Calculated properties

crystal  symmetry  system  functional  remark  result
amorphous Ga2O3 (a-Ga2O3)  -  Ga atom (neighbours O at 1.83, 1.84 and 1.85 Å; H at 1.61 Å; nearest metal Ga at 2.91 Å; 1.61 Å from the defect) at an O vacancy holding one H (charge +1; as H on metal; the missing O was bonded to 3 Ga; nearest metals Ga at 1.7 Å, Ga at 1.9 Å, Ga at 2.1 Å, Ga at 3.3 Å and Ga at 3.4 Å)  HSE06 ΔSCF on r²SCAN geometries  not checked against measurements; a learned potential made the glass; without the cell's charged background, about 0.2 eV higher per unit of positive charge  Ga 2p BE shift vs. mean Ga BE of the defect-free film 0.09 eV
amorphous oxide of Ga and Zn in the atomic ratio 1:5  -  Zn atom (bonded to 3 O; to 4 O without the defect; 1.71 Å from the defect) at an O vacancy (charge 0; the missing O was bonded to 1 Ga and 2 Zn; nearest metals Ga at 1.6 Å, Zn at 1.6 Å, Zn at 1.7 Å, Zn at 3.2 Å and Ga at 3.3 Å)  LAK on r²SCAN geometries  such values missed their lab check; a learned potential made the glass  electric quadrupole interaction constant C_Q(⁶⁷Zn) 16.6 MHz
reaction MoF6(g) + (CH3)2NNH2(g) → Mo(s) + 2 HCN(g) + 6 HF(g)  -  -  ωB97M(2) with measured sublimation enthalpies  the same calculation in ωB97M-V missed its lab check  298 K reaction enthalpy 1.80 eV
gas-phase dissociative electron attachment e⁻ + InMe(SH) → InMe⁻ + SH  -  -  ωB97M-V//ωB97X-D3(BJ)  not checked against measurements  thermochemical onset at 0 K 1.73 eV
silver (100) surface, bare before adsorption, with 12.0 × 10¹⁴ Cl atoms/cm² adsorbed  -  periodic surface cell, 1.33 nm² in area  r²SCAN+rVV10  a rebuilt layer, which a real surface needn't reach; from a provisional projection  average ICOHP of the intact Ag–Ag back bonds before surface modification, for a lifted surface Ag that binds 3 added Cl -0.77 eV; ⟨ICOHP⟩ of intact backbonds to Ag after modification (lifted surface Ag bound to 3 added Cl) -0.41 eV
amorphous InGaZnO4 with 6.9 OH groups/nm²  -  surface Zn atom (bonded to 3 O, and to Cl of the adsorbate; 0.8 Å below the adsorbate-free surface's top heavy atom) beside intact adsorbed Si2Cl6, surface coverage 0.86 nm⁻²  r²SCAN on r²SCAN+rVV10 geometries  one small patch, and a learned potential made the glass; the surface is metastable, as it has a lower form; at best metastable, as a reacted form is lower; a bond of the surface opens  initial-state Bader charge of Zn (no core hole) 1.30 e; net Bader charge of the core-ionized zinc atom, core-hole charge included 1.88 e
Nb(CH3)Cl2 adsorbed on Si-terminated NbSi2(10-12)  -  -  r²SCAN+rVV10//rev-vdW-DF2  the same calculation in rev-vdW-DF2 missed its lab check; the surface itself rearranges  energy of formation from Nb(s), CH4(g), HCl(g) and H2(g) -3.26 eV
Tc + Bi system (two neutral atoms in free space)  -  lowest electronic state found, unrestricted calculation  scalar-relativistic Hartree-Fock  unlike r2SCAN's  net number of unpaired spins at a separation of 0.5 Å 2; net number of unpaired spins at a separation of 1.3 Å 2; net number of unpaired spins at a separation of 1.4 Å 4; net number of unpaired spins at a separation of 1.5 Å 6; net number of unpaired spins at a separation of 1.6 Å 6; net number of unpaired spins at a separation of 1.8 Å 6
amorphous SiO2 with 4.1 F per nm²  -  etch step (*O)SiF3 + COF2(g) → *OCOF + SiF4(g) (COF2 breaking the last Si-O back bond; once the site has reacted with 1 HF), at the Si that starts bonded to F at 1.56, F at 1.57, F at 1.57 and O at 1.61 Å, whose 1.61 Å bond breaks, 1.45 nm² cell  rev-vdW-DF2//r²SCAN+rVV10  r2SCAN+rVV10 missed its lab check on barriers; one patch of a glass that a learned potential made; one site of one small amorphous model; the surface is metastable, as it has a lower form  activation energy from the adsorbed state 1.27 eV; TS energy relative to isolated reactants 1.09 eV; transition-state energy relative to the adsorbed products 1.73 eV; overall activation energy (maximum energy rise from any state to any later state, desorption included) 1.27 eV
the gas-phase dissociation SiH2(NH2)2⁺ → SiH2(NH2)⁺ + NH2  -  -  ωB97M-V//ωB97X-D3(BJ)  not checked against measurements  ΔE of dissociation at 0 K 2.14 eV
gas-phase protolysis MoO2Br2 + (CH3)2NNH2 → MoO2(CH3N(CH3)NH)Br + HBr  -  -  PW6B95-D3(BJ)//ωB97X-D3(BJ)  the same calculation in ωB97M-V missed its lab check on transition metals' reaction enthalpies  heat of reaction ΔH at 298 K 2.7 kJ/mol
In-doped wurtzite Al0.67Sc0.33N with In on 12.5% of cation sites  -  zero external stress, random alloy modelled by one Al26Sc16In6N48 SQS  GGA-PBEsol  the same calculation in r2SCAN+rVV10 missed its lab check  electromechanical coupling coefficient k_t² 19.6 %
adsorbed cyclo-C(CHCH3)CHCHCHCH on the (0001) surface of ruthenium  -  -  RPBE//rev-vdW-DF2  the same calculation in rev-vdW-DF2 missed its lab check on binding energies  harmonic ΔG_ads at 200 °C, 10 Pa -0.32 eV; harmonic ΔG_ads at 300 °C, 10 Pa -0.02 eV; harmonic ΔG_ads at 400 °C, 10 Pa 0.28 eV
MoP  P-6m2, #187  aluminum diffusion by exchange with a vacancy, substituting for P, as a complex with a vacant P site  HSE06 on r²SCAN geometries  not checked against measurements; a hybrid on so coarse a k-mesh is unreliable in a metal; activation energies built on it missed their lab check  migration barrier within the (001) plane 1.99 eV
SiC  F-43m, #216  30° Shockley partials, Burgers vector 1/6⟨112⟩, line along ⟨110⟩, glide plane (111), core structure: glide set, with its core atoms paired along the line, dipole array with cores 15 Å apart  r²SCAN  not checked against measurements  smallest bond angle in the carbon-core dislocation structure 89 °; largest bond angle in the C core 128 °; minimum relative change in atomic Voronoi volume at the C core, relative to bulk -6.5 %; upper limit of the per-atom Voronoi volume change with respect to the perfect crystal, C core 10.7 %
gas-phase dissociative electron attachment e⁻ + Se(tBu)Cl → SeCl⁻ + tBu  -  -  PBE0-D3(BJ)//ωB97X-D3(BJ)  not checked against measurements  thermochemical onset at 0 K 0.08 eV
amorphous In-Ga-Zn oxide (In:Ga:Zn = 2:1:3)  -  In atom (bonded to 5 O; 2.85 Å from the defect) at interstitial H (charge +1; as a hydroxyl; nearest metals Zn at 2.4 Å, Zn at 2.4 Å, In at 2.7 Å, In at 2.8 Å and In at 2.8 Å)  r²SCAN  not checked against measurements; a learned potential made the glass; without the cell's charged background, about 0.2 eV higher per unit of positive charge; with the core hole its sign may differ  initial-state In 1s core-level shift (CLS) from the mean In binding energy in the defect-free film 0.21 eV; ΔEB(In 1s, initial state) with respect to the same site in the defect-free cell -0.10 eV
amorphous In-Ga-Zn-O (In:Ga:Zn = 1:3:2)  -  Zn atom (neighbours O at 1.92, 1.95, 1.98 and 1.99 Å; nearest metal Ga at 2.86 Å; 4.09 Å from the defect) at an O vacancy holding one H (charge 0; as H on metal; the missing O was bonded to 3 Ga; nearest metals Ga at 1.7 Å, Ga at 2.0 Å, Ga at 2.1 Å, Ga at 3.4 Å and Ga at 3.6 Å)  r²SCAN  a learned potential made the glass; this form is never the stable one in HSE06  local s spin magnetization inside the PAW sphere 0.003 electrons; p component of the local spin magnetization in the PAW sphere 0.003 electrons; net spin of d character in the atom's projector augmented-wave sphere 0.001 electrons
Mo(110) (bare) against a-Si3N4 terminated by NH2 at 4.3 per nm² and NH at 4.3 per nm²  -  initial uptake of tetrakis(dimethylamido)molybdenum after the inhibitor acetylacetone (enol) (100 Pa; a full layer wherever it stays), precursor partial pressure 10 Pa  transition-state theory on rev-vdW-DF2//r²SCAN+rVV10 (no better than guessing on published processes)  this method missed its lab check on sticking probabilities; first steps on ideal surfaces, not a film's selectivity; one patch of a glass that a learned potential made; the reference surface relaxed to a lower form; the slab has a lower form; this approach missed its lab check on selectivity; uptake on Mo(110) may be too high  log10(R_Mo(110)/R_Si3N4) for uptake at 150 °C -21.2; log10(R_Mo(110)/R_Si3N4) for uptake at 250 °C -17.6; log10(R_Mo(110)/R_Si3N4) for uptake at 350 °C -15.2
otherwise clean Si(001) 2×1 surface with one P atom in the nearest equivalent outermost-layer site not bonded to the site  -  reaction BH2* → BH* + H* (decomposition of an adsorbed fragment; the group's H moves to a surface Si atom that is three or more bonds from its site, and its B atom bonds to a surface Si atom that is two bonds from its site) at the two atoms of one dimer (Si-BH2 and Si-H), slab model with a 2.36 nm² lateral cell  transition-state theory on rev-vdW-DF2//r²SCAN+rVV10  r2SCAN+rVV10 missed its lab check on barriers; a bare dimer is flat rather than buckled in some state; its electronic state is in doubt; the surface rearranged as it relaxed  log10 of the rate constant in s⁻¹ at 400 °C 0.6; log10 of the rate constant in s⁻¹ at 600 °C 3.5; log10 of the rate constant in s⁻¹ at 800 °C 5.4; log10 of the rate constant in s⁻¹ at 1000 °C 6.7
CH2F2 adsorbed on the bare (110) facet of W  -  intact molecule, surface coverage 0.88 nm^-2  r²SCAN+rVV10  -  deformation energy of the surface 0.02 eV; energy cost of distorting the adsorbate from its free geometry to its adsorbed geometry 0.02 eV; interaction energy (E_int) of the distorted fragments, adsorbate and surface -0.40 eV; nonlocal vdW term of the adsorption energy -0.22 eV; change in zero-point vibrational energy on adsorption 0.02 eV; highest normal-mode wavenumber of the adsorbate in the harmonic approximation 3134 1/cm
amorphous In-Ga-Zn-O (In:Ga:Zn = 3:1:2)  -  O atom (bonded to 4 In; 3.44 Å from the defect) at interstitial H (charge +1; as a hydroxyl; nearest metals Ga at 2.7 Å, In at 2.8 Å, In at 2.8 Å, In at 2.8 Å and Zn at 2.9 Å)  r²SCAN  not checked against measurements; a learned potential made the glass; includes a lasting rearrangement of the glass; without the cell's charged background, about 0.2 eV higher per unit of positive charge; with the core hole its sign may differ  initial-state O 1s core-level shift (CLS) from the mean O binding energy in the defect-free film 0.34 eV; ΔEB(O 1s, initial state) with respect to the same site in the defect-free cell -0.07 eV
hydroxylated monoclinic ZrO2(-111), with 4.5 bridging OH per nm²  -  tetrakis(dimethylamido)zirconium adsorbed on a full inhibitor layer of (dimethylamino)trimethylsilane (bound by SiMe3(NMe2) + H* → SiC3H9* + C2H7N; 3.0 per nm²), less one molecule per cell,, 1.33 nm² cell  HSE06-D3(BJ)//r²SCAN+rVV10  not checked against measurements; includes a rearrangement of the surface  molecular adsorption energy (negative if bound) -1.34 eV
clean Si0.75Ge0.25(001) 2x1  -  reaction PH3(g) → PH2* + H* (dissociative adsorption) at the two atoms of one dimer (bare Si and bare Si), slab model with a 2.41 nm² lateral cell  RPBE//r²SCAN+rVV10  not checked against measurements; one random arrangement of the alloy  precursor-state adsorption energy before reaction (negative = bound) -0.79 eV; energy of reaction, from isolated reactants to product -1.70 eV
dissociation of adsorbed HCN into adsorbed CN and H on the Al/Co-terminated CoAl(110) surface  -  -  RPBE//rev-vdW-DF2  -  energy barrier for the surface reaction from the adsorbed initial state 0.88 eV; ETS relative to the gas-phase reactant -0.59 eV
gas-phase ion-pair formation e⁻ + SiMe3(OH) → SiMe2(OH)⁺ + CH3⁻ + e⁻  -  -  B2GP-PLYP-D3(BJ)//ωB97X-D3(BJ)  not checked against measurements  thermochemical onset at 0 K 10.05 eV
sapphire (Al2O3)  -  nitrogen incorporated on the oxygen sublattice, defect charge +2, C1 point symmetry  PBEsol at r²SCAN's lattice  -  length of the defect's N-O bond 1.475 Å
gaseous InMe2(SiH3)  -  name: dimethyl(silyl)indium  ωB97M-V//ωB97X-D3(BJ)  not checked against measurements  vertical ionisation energy (VIE) 8.86 eV; adiabatic ionisation potential (AIP) 7.98 eV; vertical electron affinity (VEA) 0.10 eV; EA_ad 0.63 eV; VDE (anion) 1.33 eV
TaSi2  P6222  Ru on Ta's site  r²SCAN  -  partial charge on ruthenium from Bader analysis -0.59 e; Ru site moment, m(Ru) 0.0 μB; trace of the relaxation volume tensor -5.1 Å³; minimum Ru-Si distance 2.56 Å; minimum Ru-Ta distance 3.25 Å
α-GaN  -  rhenium incorporated on the gallium sublattice  r²SCAN  -  d_min(Re–N), q = +1 1.93 Å; displacement of Re from the lattice site in charge state +1 0.18 Å; d_min(Re–N), q = 0 2.00 Å; displacement of Re from the lattice site in charge state 0 0.23 Å
Ti(N(CH3)2)2N adsorbed on N/Ti-terminated TiN(100)  -  -  optB88-vdW//rev-vdW-DF2  the same calculation in rev-vdW-DF2 missed its lab check  energy of formation from Ti(s), CH4(g), NH3(g) and H2(g) 0.21 eV
the gas-phase reaction Rh(EtCp)(cod) → Rh(EtCp) + cod  -  cod: 1,5-cyclooctadiene  PBE0-D3(BJ)  not checked against measurements  bond-breaking enthalpy at 298 K 359.9 kJ/mol; ΔS(298 K, 1 bar) for the reaction 235 J/(mol K)